According to PBE+D3(BJ), a substitutional S impurity at the Se site in tetragonal ordered Mg0.5Hg0.5Se in P-4m2, tetragonal (site fraction 1/16) has a ΔE_sub of -0.34 eV.

According to PET-OMat-S (machine-learned potential), a substitutional Zn impurity at the Ga site in rhombohedral GaBP2 in R3m, rhombohedral (site fraction 1/7) has a ΔE_sub of 0.43 eV.

According to rev-vdW-DF2, a substitutional Bi impurity at the Se site (next to 3 Mo) in trigonal WMoSe2Te2 in P3m1, trigonal (site fraction 1/8) has a ΔE_sub of 1.94 eV.

According to PET-MAD-S 1.6 (machine-learned potential), a substitutional P impurity at the Te site in trigonal NbReS3Te in P3m1, trigonal (site fraction 1/4) (remark: doubtful: it includes the strain energy of another functional's geometry) has a ΔE_sub of -1.52 eV.